ZnCuPdSr [R3m] by DFT-r2SCAN -> room-temperature resistivity 12.3 μΩ·cm
Nb4V2C3 [P31m] by DFT-PBEsol -> room-temperature resistivity 44.9 μΩ·cm
Ag5Pt [P-62m] by DFT-PBEsol -> room-temperature resistivity 2.7 μΩ·cm
Zr2TaGe6 [C222] by DFT-r2SCAN -> room-temperature resistivity 20.6 μΩ·cm
GaTi6As2 [P-62m] by DFT-r2SCAN (remark: doubtful) -> room-temperature resistivity 37.6 μΩ·cm
BaSrPd2Al4 [Amm2] by DFT-PBEsol -> room-temperature resistivity 28.8 μΩ·cm
GaInMg2Ba [I4mm] by DFT-r2SCAN -> room-temperature resistivity 18.2 μΩ·cm
Nb2TaMo3 [P2/m] by DFT-PBEsol -> room-temperature resistivity 5.7 μΩ·cm
Ag2SrGeP [I4mm] by DFT-r2SCAN -> room-temperature resistivity 16.2 μΩ·cm
Pd3Ti2 [C2/m] by DFT-r2SCAN -> room-temperature resistivity 72.9 μΩ·cm
W5Ti3 [Im-3m] by DFT-r2SCAN -> room-temperature resistivity 18.2 μΩ·cm
SnIn3Au2 [R3m] by DFT-PBEsol -> room-temperature resistivity 11.1 μΩ·cm
Pd3Au [I4/mmm] by DFT-PBEsol -> room-temperature resistivity 10.1 μΩ·cm
AlGa2Sr4 [R-3m] by DFT-r2SCAN -> room-temperature resistivity 83.1 μΩ·cm
Zr3Ti3Ge2P [P-62m] by DFT-r2SCAN (remark: doubtful) -> room-temperature resistivity 41.7 μΩ·cm
ScMo5 [P4/mmm] by DFT-r2SCAN -> room-temperature resistivity 14.2 μΩ·cm